When hexagonal magnesium niobium selenide (MgNb3Se6) (P6_322, #182) is calculated with r²SCAN, the absorption of a small sphere in water (400 to 700 nm) is 8.3 μm²/μm³ and the absorption of a small sphere in water (700 to 1350 nm) is 0.48 μm²/μm³.
We ran r²SCAN on orthorhombic intermetallic Pd3Ag4Au4 (Amm2, #38) and found that its absorption of a small sphere in water (400 to 700 nm) is 23 μm²/μm³ and its absorption of a small sphere in water (700 to 1350 nm) is 5.9 μm²/μm³.
We ran r²SCAN on CoNiAl2 (P4/mmm) and found that its absorption of a small sphere in water (400 to 700 nm) is 20 μm²/μm³ and its absorption of a small sphere in water (700 to 1350 nm) is 9.8 μm²/μm³.
We ran r²SCAN on hexagonal intermetallic CaZnPb (P6_3/mmc, #194) and found that its absorption of a small sphere in water (400 to 700 nm) is 18 μm²/μm³ and its absorption of a small sphere in water (700 to 1350 nm) is 2.6 μm²/μm³.
We ran r²SCAN on rhombohedral intermetallic AgZn2Al2 (R-3m, #166) and found that its absorption of a small sphere in water (400 to 700 nm) is 5.0 μm²/μm³ and its absorption of a small sphere in water (700 to 1350 nm) is 1.3 μm²/μm³.
When TaIr5Ga4 (P4/mmm) is calculated with r²SCAN, the absorption of a small sphere in water (400 to 700 nm) is 14 μm²/μm³ and the absorption of a small sphere in water (700 to 1350 nm) is 6.0 μm²/μm³.
We ran r²SCAN on tetragonal intermetallic Co5Pt (P4/mmm, #123) and found that its absorption of a small sphere in water (400 to 700 nm) is 13 μm²/μm³ and its absorption of a small sphere in water (700 to 1350 nm) is 3.5 μm²/μm³.
When monoclinic intermetallic PdAu5Ga4 (C2/m, #12) is calculated with r²SCAN, the absorption of a small sphere in water (400 to 700 nm) is 18 μm²/μm³ and the absorption of a small sphere in water (700 to 1350 nm) is 3.3 μm²/μm³.
We ran r²SCAN on hexagonal hafnium titanium germanide (HfTiGe) (P-62m, #189) and found that its absorption of a small sphere in water (400 to 700 nm) is 16 μm²/μm³ and its absorption of a small sphere in water (700 to 1350 nm) is 3.9 μm²/μm³.
We ran r²SCAN on cubic intermetallic AgInGa (F-43m, #216) and found that its absorption of a small sphere in water (400 to 700 nm) is 6.3 μm²/μm³ and its absorption of a small sphere in water (700 to 1350 nm) is 3.1 μm²/μm³.
When tetragonal lithium barium copper arsenide (LiBaCuAs2) (I-4m2, #119) is calculated with r²SCAN, the absorption of a small sphere in water (400 to 700 nm) is 12 μm²/μm³ and the absorption of a small sphere in water (700 to 1350 nm) is 3.1 μm²/μm³.
When tetragonal intermetallic Ta5Nb4Au (P4/mmm, #123) is calculated with r²SCAN, the absorption of a small sphere in water (400 to 700 nm) is 16 μm²/μm³ and the absorption of a small sphere in water (700 to 1350 nm) is 3.6 μm²/μm³.
When hexagonal Nb4GeC2N (P-6m2, #187) is calculated with r²SCAN, the absorption of a small sphere in water (400 to 700 nm) is 15 μm²/μm³ and the absorption of a small sphere in water (700 to 1350 nm) is 5.8 μm²/μm³.
We ran r²SCAN on rhombohedral intermetallic Mg7Rh (R-3m, #166) and found that its absorption of a small sphere in water (400 to 700 nm) is 14 μm²/μm³ and its absorption of a small sphere in water (700 to 1350 nm) is 3.7 μm²/μm³.
When TiPd12Cu3 (P4/mmm) is calculated with r²SCAN, the absorption of a small sphere in water (400 to 700 nm) is 14 μm²/μm³ and the absorption of a small sphere in water (700 to 1350 nm) is 3.4 μm²/μm³.
When orthorhombic intermetallic Ba3Zn11 (Immm, #71) is calculated with r²SCAN, the absorption of a small sphere in water (400 to 700 nm) is 17 μm²/μm³ and the absorption of a small sphere in water (700 to 1350 nm) is 4.7 μm²/μm³.
When Ta2Pd9Ag (P4/mmm) is calculated with r²SCAN, the absorption of a small sphere in water (400 to 700 nm) is 8.8 μm²/μm³ and the absorption of a small sphere in water (700 to 1350 nm) is 2.3 μm²/μm³.
When cubic intermetallic YScAgGa (F-43m, #216) is calculated with r²SCAN, the absorption of a small sphere in water (400 to 700 nm) is 17 μm²/μm³ and the absorption of a small sphere in water (700 to 1350 nm) is 6.3 μm²/μm³.
We ran r²SCAN on tetragonal intermetallic La5CuZn4 (P4/mmm, #123) and found that its absorption of a small sphere in water (400 to 700 nm) is 21 μm²/μm³ and its absorption of a small sphere in water (700 to 1350 nm) is 5.4 μm²/μm³.
We ran r²SCAN on orthorhombic intermetallic Ca3Ag2Al9 (Immm, #71) and found that its absorption of a small sphere in water (400 to 700 nm) is 11 μm²/μm³ and its absorption of a small sphere in water (700 to 1350 nm) is 3.5 μm²/μm³.
We ran r²SCAN on LaPtGa (Pnma) and found that its absorption of a small sphere in water (400 to 700 nm) is 19 μm²/μm³ and its absorption of a small sphere in water (700 to 1350 nm) is 5.3 μm²/μm³.
We ran r²SCAN on tetragonal intermetallic Ba2Pd3AgIn4 (P-4m2, #115) and found that its absorption of a small sphere in water (400 to 700 nm) is 33 μm²/μm³ and its absorption of a small sphere in water (700 to 1350 nm) is 4.8 μm²/μm³.
When orthorhombic intermetallic Nb2Ru3Zn (Cmmm, #65) is calculated with r²SCAN, the absorption of a small sphere in water (400 to 700 nm) is 6.2 μm²/μm³ and the absorption of a small sphere in water (700 to 1350 nm) is 2.7 μm²/μm³.
When Ta2AuAl3 (P63/mmc) is calculated with r²SCAN, the absorption of a small sphere in water (400 to 700 nm) is 11 μm²/μm³ and the absorption of a small sphere in water (700 to 1350 nm) is 4.6 μm²/μm³.
We ran r²SCAN on orthorhombic magnesium platinum antimonide (Mg5Pt6Sb) (Immm, #71) and found that its absorption of a small sphere in water (400 to 700 nm) is 18 μm²/μm³ and its absorption of a small sphere in water (700 to 1350 nm) is 4.7 μm²/μm³.
We ran r²SCAN on hexagonal intermetallic Ti3Ir2Au3 (P-62m, #189) and found that its absorption of a small sphere in water (400 to 700 nm) is 11 μm²/μm³ and its absorption of a small sphere in water (700 to 1350 nm) is 4.3 μm²/μm³.
We ran r²SCAN on hexagonal niobium vanadium aluminum boride (Nb2VAlB8) (P6/mmm, #191) and found that its absorption of a small sphere in water (400 to 700 nm) is 14 μm²/μm³ and its absorption of a small sphere in water (700 to 1350 nm) is 5.5 μm²/μm³.
We ran r²SCAN on orthorhombic intermetallic YMgInAl (Pmmm, #47) and found that its absorption of a small sphere in water (400 to 700 nm) is 13 μm²/μm³ and its absorption of a small sphere in water (700 to 1350 nm) is 5.1 μm²/μm³.
We ran r²SCAN on TaVW3 (Cmcm) and found that its absorption of a small sphere in water (400 to 700 nm) is 11 μm²/μm³ and its absorption of a small sphere in water (700 to 1350 nm) is 4.4 μm²/μm³.
We ran r²SCAN on tetragonal calcium platinum silver silicide (Ca2Pt4AgSi3) (P-4m2, #115) and found that its absorption of a small sphere in water (400 to 700 nm) is 25 μm²/μm³ and its absorption of a small sphere in water (700 to 1350 nm) is 6.0 μm²/μm³.
We ran r²SCAN on tetragonal Nb4SiB (P4/mcc, #124) and found that its absorption of a small sphere in water (400 to 700 nm) is 11 μm²/μm³ and its absorption of a small sphere in water (700 to 1350 nm) is 3.5 μm²/μm³.
When orthorhombic palladium bismuth phosphide (Pd3Bi2P) (Cmcm, #63) is calculated with r²SCAN, the absorption of a small sphere in water (400 to 700 nm) is 15 μm²/μm³ and the absorption of a small sphere in water (700 to 1350 nm) is 4.3 μm²/μm³.